First-principles data

anatase TiO2 (space group I41/amd), Mg on Ti's site next to N on O's site, in its lowest form at each charge; r²SCAN (remark: not checked against measurements); relaxation volume in charge state 0: 11.9 Å³
amorphous InGaZnO4 quenched at 3 K/ps, O atom (neighbours Zn at 1.92 Å (which has 4 O), Zn at 1.96 Å (4 O), In at 2.27 Å (5 O), In at 2.27 Å (6 O); 2.49 Å from the defect) at an O vacancy (charge +2; the missing O was bonded to 2 In and 1 Zn; nearest metals In at 2.2 Å, Zn at 2.5 Å, Ga at 2.9 Å, In at 3.4 Å and Zn at 3.5 Å); LAK ΔSCF on r2SCAN geometries (remark: not checked against measurements; a learned potential made the glass; without the cell's charged background, about 0.2 eV higher per unit of positive charge); O 1s core-level binding energy shift relative to the O average in the defect-free film: 0.38 eV
pair of neutral P and Mn atoms in vacuum, lowest electronic state found, the interaction energy over the bare nuclei's repulsion; scalar-relativistic r2SCAN (remark: not checked against measurements); screening function χ at an internuclear separation of 1.8 Å: -0.000336; screening function χ at an internuclear separation of 2 Å: -0.000727
water-induced Si–Si bond scission in the Si(SiH3)(OH)F-SiH3 cluster model of silicon in aqueous solution, 3 further explicit waters, in pure water, associative path; DLPNO-CCSD(T)/CBS//B3LYP-D4 plus ωB97M-V/SMD solvation (remark: this method missed its lab check); effective activation Gibbs energy at 25 °C (maximum rise above the lowest preceding minimum, reactants included): 95.3 kJ/mol; log10(k_Eyring/s⁻¹) per bond at 25 °C in pure water: -3.9
*CH3CH2CH3 → *CH3CH2CH2 + *H over Ru(0001); harmonic transition-state theory on RPBE//rev-vdW-DF2; log10 of the reverse reaction rate per site in s⁻¹ at unit coverages and 300 °C: 7.3; log10 of the reactive uptake coefficient per gas-surface collision at T = 300 °C: -12.7
bare monoclinic HfO2(-111) substrate, ordered monolayer of the carboxylic acid C19H38O2 (R-COOH → RCOO* + H*, R = octadecyl, H* on a surface anion), 4.58 molecules per nm², 2 per cell; r2SCAN+rVV10 on rev-vdW-DF2 geometries (remark: this kind of calculation missed its lab check; such changes were mostly too negative); coating-induced work function change Δφ from the vacuum level shift under flat-band conditions: -1.51 eV
single H2S molecule on freestanding graphene with a pore formed by removing one six-carbon ring and capping each of the 6 edge atoms with one H, at the transition state for passing through; r2SCAN+rVV10; harmonic frequency of the guest's 7th highest mode (frozen sheet): 273 1/cm; harmonic frequency of the guest's 8th highest mode (frozen sheet): 241 1/cm; wavenumber of the imaginary mode along the path with the sheet atoms held in place: 154 1/cm
Si (space group Fd-3m, #227), He interstitial at the (111) intrinsic stacking fault, charge 0, relative to its lowest site in the bulk; r2SCAN (VASP) (remark: not checked against measurements); relative energy of the site adjacent to 6 silicon atoms at a distance of 1.6 Å from the middle of the fault: -0.343 eV; relative energy of the site adjacent to 4 silicon atoms at a distance of 4.3 Å from the middle of the fault: 0.008 eV; relative energy of the site adjacent to 4 silicon atoms at a distance of 10.6 Å from the middle of the fault: 0.000 eV
bond scission in SiHF3* yielding SiF3* + H* on hexagonal MoSi2(10-11) terminated by Si atoms; r2SCAN+rVV10//rev-vdW-DF2 (remark: not checked against measurements); ΔE_r (each adsorbed species calculated separately): -0.88 eV
SiBCN (amorphous, 8 at% H, model formula Si28B24N54C8H10), reaction Si-C + H2 → Si-H + H-C of one molecule with one Si-C bond, at one 1.77 Å bond picked for a low transition state and for a low product, with the attacked Si bonded to 2 N and 1 C, and the leaving C to 1 B and 2 Si at angles of 110° and 117° to the bond; r2SCAN+rVV10 (remark: the glass is a bond-switching model; this glass's gap and easiest reactions may be those of defects); ZPVE contribution to the reactant-complex energy (w.r.t. the infinitely separated molecule and glass): 0.06 eV
AlN, Li–O defect pair (LiAl–ON), in its lowest form at each charge; HSE06 (remark: not checked against measurements); (0/-1) charge transition level above the VBM at -1.5% hydrostatic volume change: 1.224 eV; (0/-1) charge transition level above the VBM at +1.5% hydrostatic volume change: 1.236 eV; ε(0/-1) − E_VBM at -2% biaxial (001) strain: 1.332 eV; ε(0/-1) − E_VBM at +2% biaxial (001) strain: 1.096 eV; (0/-1) charge transition level above the VBM at -1% strain under uniaxial stress along [100], most favorable defect orientation: 1.250 eV; (0/-1) charge transition level above the VBM at +1% strain under uniaxial stress along [100], most favorable defect orientation: 1.203 eV
polar orthorhombic (Pca21) HfO2 with N on 3.12% of the anion sites and compensating vacancies on 1.56% of the O sites, stress-free, Hf32O61N2 cell, single domain, axis 1 the long one and 3 along the polarization as counted from fluorite; HSE06 (remark: not checked against measurements); piezoelectric strain constant d33: -1.0 pm/V; piezoelectric strain constant d31: -3.2 pm/V; piezoelectric strain constant d32: -1.5 pm/V; piezoelectric strain constant d15: -2.6 pm/V; piezoelectric strain constant d24: 5.7 pm/V; d33,f (clamped film, along c): -2.34 pm/V
the gas-phase ion-pair formation e⁻ + GeH2(OH)2 → GeH(OH)2⁺ + H⁻ + e⁻; CCSD(T)//ωB97X-D3(BJ) (remark: not checked against measurements); 0 K thermochemical threshold energy: 10.27 eV
Al3Nb (space group I4/mmm), Co on Al's site, the 4d Al site, D022 structure; PBEsol; local magnetic moment of the Co defect atom, positive when parallel to the cell's total moment: 0.84 μB
clean Si0.5Ge0.5(001)-(2×1) with a_in-plane = a_Si (ε = −2.0%), reaction GeH4(g) → GeH3* + H* (dissociative adsorption) at the two atoms of one dimer (bare Si and bare Si), 2.36 nm² cell; RPBE//r2SCAN+rVV10 (remark: not checked against measurements; one random arrangement of the alloy); E_ads of the unreacted molecule (negative = bound): 0.10 eV; reaction energy ΔE, separated reactants → product: -1.66 eV
reaction RhH(PF3)4(g) + 1/3 Si3H8(g) → RhSi(s) + 4 PF3(g) + 11/6 H2(g); RPBE//rev-vdW-DF2 (remark: this method missed its lab check, putting depositions too far uphill); reaction energy from total electronic energies: -0.11 eV; Gibbs free energy of reaction at 200 °C and 1 bar partial pressure of each gas: -3.40 eV; Gibbs free energy of reaction at 300 °C and 1 bar partial pressure of each gas: -4.02 eV; Gibbs free energy of reaction at 400 °C and 1 bar partial pressure of each gas: -4.62 eV